HSE run on V_O near the SiO₂/Si₀.₇₅Ge₀.₂₅(001) interface, Si₀.₇₅Ge₀.₂₅ strained to Si, a-SiO₂ side of interface 1, d = 0.4 Å (remark: one site in one model; one charge is only metastable; this method missed its lab check) finished: thermodynamic charge transition level ε(+2/+1) referenced to the Si₀.₇₅Ge₀.₂₅ valence band maximum = -0.03 eV, thermodynamic charge transition level ε(+2/0) referenced to the Si₀.₇₅Ge₀.₂₅ valence band maximum = -1.40 eV, thermodynamic charge transition level ε(+1/0) referenced to the Si₀.₇₅Ge₀.₂₅ valence band maximum = -2.76 eV